DFT results

compound	symmetry	system	functional	remark	result	observed
Cs2MnCl5Br	I4mm	spins parallel	PBEsol+U	-	largest local magnetic moment (spin contribution) 3.089 μ_B	-
CuZrF6 (copper(II) hexafluorozirconate)	I4/m, #87	-	TASK	-	largest local magnetic moment (spin contribution) 0.821 μ_B	-
double perovskite Cs2KTbCl6	-	-	r2SCAN	-	largest local magnetic moment (spin contribution) 5.807 μ_B	-
Ba2IrNiO6	Fm-3m	-	HSE06	-	largest local magnetic moment (spin contribution) 1.750 μ_B	-
NaCrSe2	R-3m, #166	-	WC	-	largest local magnetic moment (spin contribution) 2.791 μ_B; magnetocrystalline anisotropy per atom (positive favours an easy axis over an easy plane) 0.006 meV per atom; magnetocrystalline anisotropy energy density (positive for an easy axis) 0.050 MJ/m³; element-resolved orbital moment for the most magnetic element 0.000 μ_B	ordered moment 2.3 μB (for Cr, neutron diffraction)
C14H10Cl4FeO2S7	P-1, #2	P = 4 GPa	r2SCAN+D3(BJ)	-	largest local magnetic moment (spin contribution) 3.829 μ_B	-
Ra2LaOsO6	Fm-3m, #225	-	MS1	-	largest local magnetic moment (spin contribution) 2.099 μ_B; median energy of optical excitations 7.382 eV	-
Ba2CoZnO2S2	P3m1, #156	-	HSE06	-	largest local magnetic moment (spin contribution) 2.607 μ_B; median energy of optical excitations 8.155 eV	-
UIrGa5	P4/mmm, #123	-	r2SCAN	-	largest local magnetic moment (spin contribution) 2.201 μ_B	-
LiMnBiO	Pmma	-	LDA	-	largest local magnetic moment (spin contribution) 3.166 μ_B	-
NpB6 (neptunium hexaboride)	P4/mmm, #123	-	PBEsol+SOC	-	largest local magnetic moment (spin contribution) 3.355 μ_B; maximum absolute local orbital moment 2.834 μ_B	-
Sr2CrNbO6	Fm-3m, #225	in the ferromagnetic phase	PBEsol+U	-	largest local magnetic moment (spin contribution) 2.398 μ_B	-
O (oxygen)	P42/mnm, #136	P = 8 GPa	LDA+SOC	-	largest local magnetic moment (spin contribution) 0.775 μ_B; maximum absolute local orbital moment 0.001 μ_B	-
InMgTiCl6	P312, #149	in the InCdTiCl6 lattice	vdW-DF-C09	-	largest local magnetic moment (spin contribution) 0.904 μ_B	-
Ca3CoO	Pm-3m	spins 120° spiral	HISS	-	largest local magnetic moment (spin contribution) 2.077 μ_B	-
MoAg2	Immm	-	HSE06	doubtful	largest local magnetic moment (spin contribution) 1.432 μ_B	-